{"compound": "low-density a-InGaZnO4 (ρ = 4.75 g/cm³)", "system": "O atom (neighbours In at 2.12 Å (which has 5 O), In at 2.19 Å (5 O), In at 2.38 Å (5 O)), pristine, quenched model 3, 1 eV broadening, energies calibrated against the measured ZnO peak", "method": "r²SCAN with a full core hole", "remark": "such values missed their lab check; a learned potential made the glass", "onset of the O K-edge absorption (where the cross-section reaches 0.25 Mb) [eV]": 530.76, "centroid of the O K-edge absorption (over 528 to 548 eV) [eV]": 537.61, "peak energy of the O K-edge absorption (1st of 2 peaks) [eV]": 532.6, "peak energy of the O K-edge absorption (2nd of 2 peaks) [eV]": 537.1}